Simulation summary

Crystal & Space group & Case & Theory & Remark & Solute-vacancy binding energy (positive if they attract) [eV] \\
\hline
AlSc & Pm$\bar{3}$m & Fe diffusing by the vacancy mechanism, Sc-site substitutional–vacancy pair, vacancy also on the Sc site & r²SCAN & not checked against measurements; may not be converged with the cell's size & 0.21 \\